First-principles data

Crystal  Space group  Case  Functional  Remark  Result  experimental value
hexagonal B4FeMg  P6/mmm  -  DFT (PBEsol)  -  calculated energy gap 0.00 eV  -
CdHg5S6  P31m  -  PET-OMat-S (machine-learned potential)  -  Voigt–Reuss–Hill shear modulus 16.15 GPa; Hill-averaged Young's modulus 43.78 GPa; highest zone-center phonon frequency of the computed cell 268.5 cm⁻¹; mixing enthalpy with respect to P63mc CdS and P63mc HgS 1.548 meV atom⁻¹; Poisson's ratio from the Hill-averaged bulk and shear moduli 0.355; longitudinal sound velocity v_l (polycrystalline) 3.271 km s⁻¹  -
tetragonal K2NbO6Ta  P4mm  neutral O vacancy defect (VO) (next to 1 Ta), pure-element reservoirs, 30-atom supercell  SevenNet-l3i5 (machine-learned potential)  -  formation enthalpy 5.25 eV  -
LiInSe2  Pna21  (010) surface, 12.8 Å film  PBE0@PBE  -  calculated energy gap 3.34 eV  bulk LiInSe2 (Pna21): band gap 2.86 eV
orthorhombic PdSSe  Pca21  (010) surface, 5.7 Å thin film  r2SCAN meta-GGA  doubtful: it includes the strain energy of another functional's geometry  surface energy 0.40 J/m^2  -
rhombohedral BiNi2SbY2  R3m  (11-20) surface, 9.1 Å thin film  BLYP  doubtful: it includes the strain energy of another functional's geometry  surface energy 0.96 J/m^2  -
orthorhombic CNNb2  Pmmn  (010) surface, 8.8 Å thin film  DFT (PBEsol)  -  surface energy 1.57 J/m^2  -
Ru  -  (0001) film, about 11 Å thick, with Pt for the outermost Ru  DFT (PBE)  -  WF 5.38 eV  -
tetragonal Ba2Hf3O12Sr2Zr  P4mm  -  DFT (PBEsol)  doubtful: the cell and its end members may not have kept one structure  mixing enthalpy with respect to P4/mmm BaSrHf2O6 and P4/mmm BaSrZr2O6 0.090 meV atom⁻¹  -
MgO3Ti  -  (0001) thin film, ~9 Å thick  r2SCAN+rVV10  -  calculated energy gap 4.13 eV  -
ZrSnS4  P3m1  Sb substituting for S (site 4 of 4), 1 in 16  HSE06 hybrid DFT  doubtful  cell spin magnetic moment 1 Bohr magnetons  -
orthorhombic O6PbSnTiZr  Pmm2  -  LDA+U  -  hole effective mass m_h* harmonically averaged over directions 0.461 mₑ  -
MoS2  -  ultrathin sheet  DFT (PBE)  -  E_vac − E_CBM 4.30 eV  -
cubic CoGeRuZn  F-43m  -  DFT (PBE)  -  calculated energy gap 0.00 eV  -
InGaBi2  P-4m2  (001) surface, 14.3 Å film  PBE+D3(BJ)  doubtful  electronic DOS in a window of about ±0.2 eV centered on the Fermi energy 0.279 states/eV per atom  -
cubic MnZn  Pm-3m  (110) surface, 4.2 Å thin film  DFT (PBEsol)  -  electronic DOS in a window of about ±0.2 eV centered on the Fermi energy 1.392 states/eV per atom; max. atomic spin moment m_s 3.188 Bohr magnetons  -